Simulation summary

compound; space group; theory; result
Gd5Sn3; P63/mcm; DFT-r2SCAN; "electrons per atom (filled shells, Sn 5p) 3.1; band centre from the Fermi level (filled shells, Sn 5p) -1.74 eV"
Cu₂HgSnS₄; Pmn2₁; DFT-r2SCAN; "field gradient Vzz (Cu) -0.91 ×10²¹ V/m²; field gradient's asymmetry (Cu) 0.96; quadrupole coupling size (Cu) 4.84 MHz; highest NQR line (Cu) 2.77 MHz; field gradient Vzz (Sn) 1.20 ×10²¹ V/m²; field gradient's asymmetry (Sn) 0.98"
YPd₆P₄; P6̄m2; DFT-r2SCAN; "absorption of a small sphere in water (400 to 700 nm) 18 μm²/μm³; absorption of a small sphere in water (700 to 1350 nm) 6.4 μm²/μm³"
AgSbP2S6; P-1; r2SCAN+rVV10; "electrons per atom (filled shells, Ag 4d) 9.9; band centre from the valence band top (filled shells, Ag 4d) -2.95 eV; electrons per atom (filled shells, Sb 5s) 1.9; band centre from the valence band top (filled shells, Sb 5s) -8.29 eV; electrons per atom (filled shells, Sb 5p) 2.3; electrons per atom (filled shells, P 3p) 2.9"
Sc3TaNb2C6; C2/m; DFT-r2SCAN; formation energy -0.77 eV/atom
SrPt₅As₂; Immm; DFT-r2SCAN; formation energy -0.54 eV/atom
clinopyroxene NaFeGe₂O₆; -; r2SCAN+U; "electron density of states mass 22 m_e; effective density of conduction states at 300 K 2.5e+21 per cm³; distance to the next conduction band of its spin 0.00 eV; hole mass 6.4 m_e; hole density of states mass 9.9 m_e; effective density of valence states at 300 K 7.8e+20 per cm³"
MoFeNi₆; P4/mmm; DFT-r2SCAN; "mean Bader basin volume (Mo) 12.8 Å³; mean Bader basin volume (Fe) 10.3 Å³; mean Bader basin volume (Ni) 11.1 Å³"